DFT results

Li₂ZnSe₂ (space group P3m1, #156) | DFT-r2SCAN | inverse polar-phonon emission rate of hot electrons: 12.3 fs | hot-electron cooling rate via polar phonon emission: 2.232 eV/ps | hot-electron effective mass: 0.190 m_e | polar LO-phonon emission time τ_em of hot holes: 5.2 fs | energy relaxation rate of a hot hole from polar optical phonon (POP) scattering: 5.314 eV/ps | effective mass of hot holes: 1.279 m_e